| Crystal | Case | Theory | Remark | Result |
|---|---|---|---|---|
| bare W(110) | reaction HfCl4 → HfCl3* + Cl* at a full inhibitor layer of 1-octanethiol (bound by OctSH → C8H17S* + ½ H2; 6.1 per nm²), 1.48 nm² cell | optB88-vdW//r2SCAN+rVV10 | not checked against measurements; a higher saddle may lie on the way; an unconfirmed saddle | ΔE‡ relative to the separated reactants 3.27 eV; E<sub>a</sub> from the adsorbed state 3.68 eV; TS energy on the inhibited surface relative to that on the uninhibited surface, each at its best site 5.72 eV |
| a-HfO<sub>2</sub> (6.7 OH/nm²) | reaction O-[C3H9Si]* + Hf(NO3)4 → O-Hf(NO3)3* + [C3H9Si]NO3 at a full inhibitor layer of (dimethylamino)trimethylsilane (bound by SiMe3(NMe2) + H* → SiC3H9* + C2H7N; 2.5 per nm²), surface cell area 1.19 nm² | optB88-vdW//r2SCAN+rVV10 | not checked against measurements; one patch of a glass that a learned potential made | ΔE‡ relative to the separated reactants 0.96 eV; E<sub>a</sub> from the adsorbed state 1.81 eV; reaction energy with the products still adsorbed, referenced to the separated reactants -0.33 eV; net reaction energy with reactants and products at infinite separation -0.72 eV |
| (0001)-oriented Ru with a (2×2) superstructure of hcp-bound O (one O per four surface Ru atoms) | reaction [C2H6N]* + Ru(EtCp)2 → EtCp* + [C2H6N]Ru(EtCp) (Ru(EtCp)2 = bis(ethylcyclopentadienyl)ruthenium) at a full inhibitor layer of (dimethylamino)trimethylsilane (bound by SiMe3(NMe2) → SiC3H9* + C2H6N*; 1.1 per nm²), surface cell area 1.76 nm² | r2SCAN+rVV10 | not checked against measurements; a lower path may exist; a structure isn't fully relaxed; from a constrained structure, not a true saddle | ΔE‡ relative to the separated reactants 2.44 eV; E<sub>a</sub> from the adsorbed state 3.44 eV |
| TiN(100) (clean surface) | reaction MoCl5 → MoCl4* + Cl* at a full inhibitor layer of iodoethane (bound by EtI → C2H5* + I*; 1.7 per nm²), less one molecule per cell,, surface cell area 1.78 nm² | rev-vdW-DF2//r2SCAN+rVV10 | not checked against measurements; an unconfirmed saddle; its electronic state is in doubt; the inhibitors move aside, over an unknown barrier | ΔE‡ relative to the separated reactants -4.43 eV; E<sub>a</sub> from the adsorbed state 1.00 eV; TS energy on the inhibited surface relative to that on the uninhibited surface, each at its best site 0.39 eV |
| Cu(111) (clean surface) | reaction [C4H9S]* + TiI4 → I* + [C4H9S]TiI3 at a full inhibitor layer of butanethiol (bound by BuSH → C4H9S* + ½ H2; 6.1 per nm²), surface cell area 1.48 nm² | r2SCAN+rVV10 | not checked against measurements; a higher saddle may lie on the way; an inhibitor lifts off the surface, over an unknown barrier; includes a rearrangement of the surface; the top may be a constrained point on the way into the layer | ΔE‡ relative to the separated reactants 2.02 eV |